First-principles data

formula	space group	method	near-Fermi-level density of states (DOS, window half-width ≈ 0.2 eV) [states/eV per atom]	maximum site-projected spin moment [μ_B]	largest absolute orbital contribution to an atom's magnetic moment [μ_B]
PrFeSi	P4/nmm	PBEsol+SOC	2.357	1.818	1.194